{"formula": "first transition state in the aqueous cleavage of the Si-H bond of Si(SiH3)2(OH)-H (a cluster model of silicon) by HF2⁻", "case": "3 further explicit waters, etchant at 1 mol/L, associative path; at this point: Si-F forms", "xc": "ωB97M-V/SMD//B3LYP-D4", "bond order (Wiberg) of the Si–H linkage to the departing fragment": 0.84, "intrinsic atomic orbital (IAO) charge on the Si center [e]": 0.73, "leaving-hydrogen IAO charge [e]": -0.24, "Wiberg index for the partially formed Si-F bond": 0.18}
{"formula": "lanthanum- and germanium-doped Pca2_1 HfO2 with the two dopants on 12.5% and 6.25% of the cation sites respectively and 3.12% of the O sites vacant for charge compensation", "case": "relaxed lattice parameters and positions (zero stress), one Hf26La4Ge2O62 SQS, no configurational averaging", "xc": "r2SCAN+rVV10", "remark": "the polar phase is strongly distorted", "effective coordination number of lanthanum": 6.6, "average first-shell bond length of La [Å]": 2.410, "effective coordination number of hafnium": 6.2, "average first-shell bond length of Hf [Å]": 2.112, "effective coordination number of germanium": 4.7, "average first-shell bond length of Ge [Å]": 1.853}
{"formula": "tetragonal P42/nmc ZrO2 with Li substituting 6.25% of the cation sites and charge-compensating vacancies on 4.69% of the O sites", "case": "relaxed lattice parameters and positions (zero stress), one Zr30Li2O61 SQS, no configurational averaging", "xc": "HSE06 on r2SCAN+rVV10 geometries", "remark": "not checked against measurements", "calculated bandgap (counting any defect levels) [eV]": 5.5}
{"formula": "solid GeH4", "case": "molecular crystal, space group P212121, 4 formula units per primitive cell", "xc": "PBE0-D4//rev-vdW-DF2", "remark": "the same calculation in rev-vdW-DF2 missed its lab check on differences between like compounds", "electronic sublimation energy (no vibrational corrections) [kJ/mol]": 22.1, "molar sublimation enthalpy Δ_subH_m(298 K) [kJ/mol]": 17.4, "ΔE_disp (D4 part of the static sublimation energy) [kJ/mol]": 22.5}
{"formula": "beta-Si3N4", "sg": "P63/m", "case": "C on Si's site next to a vacancy of Si, charge 0, spin 1, about C1 symmetry, nucleus: Si with 4 N at 1.72 to 1.74 Å, 1.72 Å from the atom with the most spin", "xc": "DD-PBE0 on HSE06 geometries", "remark": "the ground state is unsure; the isotropic part lacks core polarization", "²⁹Si isotropic hf coupling (Axx + Ayy + Azz)/3 [MHz]": 14.4, "b(²⁹Si) (A∥ = a + 2b) [MHz]": -0.73}
{"formula": "Lu-doped polar orthorhombic ZrO2 (Pca2₁) with Lu on 18.8% of cation sites and charge-compensating vacancies on 4.69% of O sites", "case": "0 GPa, Zr26Lu6O61 quasirandom supercell, single configuration, single domain, 1-axis on the long axis, 3-axis on the polarization vector as defined from cubic fluorite", "xc": "r2SCAN+rVV10", "remark": "not checked against measurements; the polar phase is strongly distorted", "elastic constant C11 [GPa]": 325, "elastic constant C22 [GPa]": 395, "elastic constant C33 [GPa]": 374, "elastic constant C23 [GPa]": 130, "elastic constant C13 [GPa]": 93, "elastic constant C12 [GPa]": 132}
{"formula": "polar orthorhombic (Pca21) HfO2 with Si on 6.25% of the cation sites", "case": "(001) film at -3% biaxial strain, one quasi-random Hf30Si2O64 cell, uniform polarization reversal with oxygen crossing the cation planes, through Pbcm", "xc": "LDA", "remark": "not checked against measurements", "ferroelectric switching barrier [meV per formula unit]": 131.5, "reaction energy of polarization switching, E_final − E_initial, without dopant rearrangement [meV per formula unit]": 0.4, "Ps along c (ΔP/2) [μC cm⁻²]": 74.1}
{"formula": "reaction SiHOC(CH3)(CHC(CH3)(O))* → SiOC(CH3)(CHC(CH3)(O))* + H* on Ni/Si-terminated NiSi(010) (axes b < a < c)", "xc": "rev-vdW-DF2", "remark": "this method missed its lab check", "transition-state energy relative to the adsorbed reactant [eV]": 0.38}